Computed values

According to SevenNet-l3i5 (machine-learned potential), CuNi3 (Fmmm) has an ω_max(Γ) of the simulation cell of 287.6 1/cm. According to GGA-PBEsol, NaAcSbH (P-6m2) has a formation enthalpy of -0.66 eV atom⁻¹.